gas-phase ion-pair formation e⁻ + Ti(MeCp)H3 → TiH3⁺ (rearranged) + MeCp⁻ + e⁻ by PBE0-D3(BJ)//ωB97X-D3(BJ) (remark: not checked against measurements) => 0 K thermochemical threshold energy 9.35 eV
amorphous InGaO_x (In/Ga = 3/1), O atom (bonded to 1 In and 2 Ga; 2.35 Å from the defect) at an O vacancy holding two H (charge +2; as one H on metal and a hydroxyl; the missing O was bonded to 2 In and 2 Ga; nearest metals Ga at 1.8 Å, In at 2.4 Å, Ga at 2.4 Å, In at 2.4 Å and Ga at 3.4 Å) by LAK on r2SCAN geometries (remark: such values missed their lab check; a learned potential made the glass; the sign means little, as η is near 1) => ¹⁷O quadrupolar coupling constant C_Q -5.59 MHz
In2O3 (Ia-3) with Y on 1.56% of the In sites (4.8×10²⁰ cm⁻³), periodic array of neutral dopants, site beside 6 O, at the undoped r2SCAN lattice, site symmetry 2, no spin-orbit coupling by TASK on r2SCAN geometries (remark: not checked against measurements; another form is close in energy, and other methods may prefer it) => energy shift of the top of the valence band on doping, with the cores of the host atoms lined up -0.008 eV, fraction of spectral weight preserved at the valence band edge 99 %, Y share of the VB edge 0.0 %, E_C(doped) − E_C(undoped) with the host cores aligned 0.049 eV, conduction-band-edge spectral weight after doping 98 %, projection of the CBM state onto Y 0.3 %
rutile TiO2 supercell (16 formula units) with 2 Al and 1 Mo substituting for Ti atoms, lowest arrangement found, stress-free, space group Fmm2, the ideal rutile cell's axes a ≤ b, single domain at 0 K and fixed strain by DFT-LDA (remark: the same calculation in r2SCAN+rVV10 missed its lab check; functionals disagree on whether it's polar; undoped rutile TiO2 comes out much too soft) => mean static relative permittivity 173, a-axis static dielectric constant 168, b-axis static k value 168, static dielectric tensor component ε_cc 184
OH-terminated amorphous Ta2O5 (4.7 OH nm⁻²), Cl atom (in Cl3Ti; bonded to Ti; accepting an H bond from O; one of 3 alike) of the adsorbed product of the step O-H* + TiCl4 → O-TiCl3* + HCl, coverage 0.79 per nm² by HSE06 ΔSCF on r2SCAN+rVV10 geometries (remark: its lab check passed, but had no case like this; one small patch, and a learned potential made the glass; the surface is metastable, as it has a lower form; the product may have lower forms) => binding energy E_b of the chlorine 2p3/2 level with respect to the vacuum level of the surface without adsorbates (calibrated to one measured line) 203.22 eV
β-YF3, carbon substitutional on yttrium (CY), with the pure elements as reservoirs by hybrid DFT (HSE06) (remark: an unsure finite-size correction; a hybrid suits this metal reservoir poorly; not checked against measurements) => charge-state -5 formation energy (E_F at the VB maximum) 50.88 eV
amorphous InGaO_x (In/Ga = 1/1), O atom (bonded to 1 In and 2 Ga at 1.87 to 2.12 Å), defect-free, quenched sample 7 by r2SCAN with semicore states (remark: such values missed their lab check; a learned potential made the glass) => ¹⁷O quadrupolar coupling constant C_Q 4.01 MHz
monoclinic ZrO2 [P21/c], interstitial N, net spin 0 μB at charge -1 and 1 μB at charge -2 by DD-r2SCAN (remark: a lower electronic state was found; one charge is never the lowest (negative U); from an extrapolated curve; such values missed their lab check) => energy released on relaxing charge state -2 from the equilibrium geometry of charge state -1 to its own 3.24 eV
unmodified platinum (111), ordered monolayer of the carboxylic acid C12H22O2 (R-COOH → RCOO* + ½ H2, R = undec-10-enyl), 5 molecules per nm², 1 per cell by optB88-vdW on rev-vdW-DF2 geometries (remark: not checked against measurements) => energy of reaction per attached molecule starting from the unfunctionalised substrate and the gas (negative if downhill) -1.48 eV
beta-Ga2O3 [C2/m], F on O's site next to Fe on Ga's site, in its lowest form at each charge by hybrid DFT (HSE06) (remark: not checked against measurements) => (1+/0) CTL above the VBM 3.01 eV, pressure coefficient of ε(+1/0) − E_V 15 meV/GPa, pressure coefficient of E_C − ε(+1/0) 31 meV/GPa
zircon (ZrSiO4), silver substitutional on zirconium (AgZr) by DD-RSH-CAM (remark: this charge state isn't settled) => d_NN(Ag–O) at q = -3 2.31 Å, distance of the Ag atom from the lattice site, charge -3 0.00 Å
reaction Si2Cl6* → 2 SiCl3* on Si-terminated IrSi(011) (axes b < a < c) precovered with 7.6 Cl per nm², 1.57 nm² cell by r2SCAN+rVV10//rev-vdW-DF2 (remark: the same calculation in rev-vdW-DF2 missed its lab check on clean surfaces' barriers; the layer rearranges into a higher form than its reference, and a lower one may exist; only an estimate, as no saddle converged) => transition-state energy relative to the adsorbed reactant 3.85 eV, transition-state energy referenced to the vapor-phase reactant 3.40 eV